[r2SCAN+rVV10] HfF4(100) with one added HfF4 unit, reaction Hf(OCH3)2* + F* + CH3OH(g) → Hf(OCH3)3* + HF(g) at the added Hf atom (originally bonded to 6 F), 1.52 nm² cell (remark: not checked against measurements): energy change on ligand uptake = 0.19 eV
[HSE06-D3(BJ)//r2SCAN+rVV10] GaF3(01-12) slab with one more GaF3 unit, reaction Ga(NMe2)2* + F* + Ga(NMe2)3(g) → Ga(NMe2)3* + GaF(NMe2)2(g) at the added Ga atom (originally bonded to 6 F), 2.01 nm² cell (remark: not checked against measurements; a state may be metastable): energy change on ligand uptake = 0.15 eV
[ωB97M-V//r2SCAN+rVV10] bare monoclinic ZrO2(-111), reaction Zr(tfac)3* + Htfac(g) → Zr(tfac)4* + H* (on O) (tfac = trifluoroacetylacetonate) at a top Zr atom (originally bonded to 6 O), 1.33 nm² cell (remark: not checked against measurements; a state may be metastable; crowded by its periodic images): energy change on ligand uptake = -1.80 eV
[ωB97M-V//r2SCAN+rVV10] α-AlF3(01-12) with one extra AlF3 formula unit, reaction Al* + F* + iPrOH(g) → Al(OiPr)* + HF(g) at the added Al atom (originally bonded to 5 F), 1.92 nm² cell (remark: not checked against measurements): energy change on ligand uptake = -0.22 eV
[rev-vdW-DF2//r2SCAN+rVV10] clean CuO(111) slab, reaction CuCl2(PMe3)* + PMe3(g) → CuCl2(PMe3)2* at a top Cu atom (originally bonded to 3 O), 1.39 nm² cell (remark: not checked against measurements; a state is an ion pair, not a neutral adsorbed molecule; a state may be metastable; an electron also moves, which the equation doesn't show; its electronic state is in doubt; r2SCAN+rVV10 distorts this crystal's cell): energy change on ligand uptake = -0.94 eV
[HSE06-D3(BJ)//r2SCAN+rVV10] bare anatase TiO2(101) surface, reaction Ti(acnac)* + Hacnac(g) → Ti(acnac)2* + H* (on O) (acnac = 4-iminopent-2-en-2-olate) at a top Ti atom (originally bonded to 5 O), 1.55 nm² cell (remark: not checked against measurements; a state may be metastable; crowded by its periodic images; the last uptake includes an O atom's return to its site): energy change on ligand uptake = -0.40 eV
[HSE06-D3(BJ)//r2SCAN+rVV10] BaF2(111), reaction Ba* + F* + HCOOH(g) → Ba(HCOO)* + HF(g) at a top Ba atom (originally bonded to 7 F), 1.48 nm² cell (remark: not checked against measurements): energy change on ligand uptake = 0.17 eV
[RPBE//r2SCAN+rVV10] clean (010)-oriented β-Ga2O3 slab, reaction GaCl3* + N2H4(g) → GaCl3(N2H4)* at a top Ga atom (originally bonded to 3 O), 1.37 nm² cell (remark: not checked against measurements; a state may be metastable; the surface is metastable, as it has a lower form): energy change on ligand uptake = -0.73 eV